With DD-r²SCANH with spin-orbit coupling, we obtain for β-Sr2SiO4 [P21/c] a difference between the lowest direct and fundamental band gaps (E_dir − E_g) in DD-r2SCANH of 0.04 eV.
With an optimally tuned hybrid (PBE-based, with a spin-orbit correction), we obtain for C1 Cd1 N2 [R3̄m, No. 166] a calculated difference between the minimum direct gap and the fundamental gap with the optimally tuned hybrid functional of 0.05 eV.
With HSE06 hybrid DFT, we obtain for Ge1 Mg6 O8 [Fm3̄m, No. 225] a calculated direct band gap of 6.23 eV, a ρ_calc of 3.91 g/cm³ and an energy relative to competing phases of 10 meV/atom.
Calculations on intermetallic Pt₅Ag [P3̄m1, No. 164] with r2SCAN meta-GGA (remark: the magnetic order is undecided) yield a largest site-resolved magnetic moment of 0.24 μB, a magnetization of 0.11 T, an abs((N_↑ − N_↓)/(N_↑ + N_↓)) at E_F of 20 % and an energy by which FM order is favored over the best competing order of 1 meV per magnetic atom.
Calculations on Sc₂N (scandium nitride) [R3̄m, No. 166] with r2SCAN meta-GGA yield an e-ph-limited resistivity at 300 K, minimised over current direction of 24.07 micro-ohm cm.
Calculations on Sc₃MoO₆ (scandium molybdenum oxide) [R3̄, No. 148] with r²SCAN+U yield a shear modulus μ of 75 GPa and a Young's modulus of elasticity of 197 GPa.
Calculations on Sc4P3S [I4/mmm] with r2SCAN meta-GGA yield a heat of formation of -1.86 eV atom⁻¹.
Calculations on Lu5 Sb1 Te5 [C2/m, No. 12] with linear response in r²SCAN yield an electron-phonon coupling constant λ (r2SCAN) of 0.26.
With r²SCAN+U, we obtain for Mn2 Na3 O6 Sb1 [C2/m, No. 12] a heat of formation of -1.97 eV atom⁻¹.
Calculations on Cr1 O6 Sc1 Te1 [P3̄1c, No. 163] with HSE06, on the structure from r²SCAN, of the electrons alone, at long wavelengths yield a linear birefringence of 0.158 and a refractive index of 2.025.
With strained cells' stresses (r²SCAN+rVV10), we obtain for RhSnS [P21/c] a longitudinal elastic constant c_l (input to AMSET) of 231 GPa.
Calculations on intermetallic Li₂CuSn [Fm3̄m, No. 225] with r2SCAN meta-GGA yield a ρ_calc of 5.34 g/cm³, an energy relative to competing phases of 175 meV/atom, a cohesive energy E_c of 2.74 eV atom⁻¹ and a DOS(E_F) of 0.28 per eV per atom.
Calculations on Ag2 B1 Ga1 S4 [I4̄, No. 82] with r2SCAN meta-GGA yield a V/N of 18.8 Å³/atom.
Calculations on a (0001) slab of Y₂Zr₂N₃ (yttrium zirconium nitride) [R3̄m, No. 166] with r2SCAN meta-GGA yield an E_surf of 1.10 J m-2.
With the bands' velocities (r²SCAN, with PBEsol's spin-orbit correction), we obtain for intermetallic Y₂CuSn₆ [Cmmm, No. 65] a plasma frequency ω_p (r²SCAN, with any spin-orbit correction) of 4.23 eV.
With DFT (PBEsol), we obtain for Zr3S [Cmcm] (wavelength: 633, thickness: 10) a CIELAB yellow-blue coordinate b* of 3, a C*_ab of 3, a solar absorption efficiency of a flat surface of 40 %, a T_vis (daylight, 10 nm thick film) of 20 %, a spectral width of the hyperbolic region of 0.00 eV and a reflectivity difference ΔR between polarisations at λ = 633 nm of 12 points.